First-principles data

formula & space group & method & K$_{0}$ [GPa] \\
\hline
KNi5AlAs2 & P4/mmm & r²SCAN & 70 \\